1. surface reaction CH3C(C)CH2* + O* ⟶ CH3C(C)CH* + OH* on the Ru(0001) slab: harmonic transition-state theory on r2SCAN+rVV10//rev-vdW-DF2 (remark: the same calculation in rev-vdW-DF2 missed its lab check on barriers) log10 of the forward rate coefficient in s⁻¹ per surface site at 200 °C, for unit coverages of the reactants -2.4, log10 of the forward rate coefficient in s⁻¹ per surface site at 300 °C, for unit coverages of the reactants 0.3, log10 of the forward rate coefficient in s⁻¹ per surface site at 400 °C, for unit coverages of the reactants 2.3, log10 of the site-normalized backward rate constant in s⁻¹ at unit coverages, 300 °C 4.3
2. surface reaction H2O* + I* ⟶ HI* + OH* on the Mo(321) slab: harmonic transition-state theory on rev-vdW-DF2 (remark: this method missed its lab check on barriers) log10 of the forward rate coefficient in s⁻¹ per surface site at 200 °C, for unit coverages of the reactants 3.8, log10 of the forward rate coefficient in s⁻¹ per surface site at 300 °C, for unit coverages of the reactants 5.2, log10 of the forward rate coefficient in s⁻¹ per surface site at 400 °C, for unit coverages of the reactants 6.2, log10 of the site-normalized backward rate constant in s⁻¹ at unit coverages, 300 °C 11.2